1. AgO7ScV2 in P2_1/c, (100) face, slab: large: the study of adsorption in HSE06+D4 (starting from r2SCAN's structures) adsorption energy of OH by HSE06+D4 1.82 eV
2. O6V2Zn in Pbcn, (100) face, slab: large: the study of adsorption in HSE06+D4 (starting from r2SCAN's structures) adsorption energy of OH by HSE06+D4 1.45 eV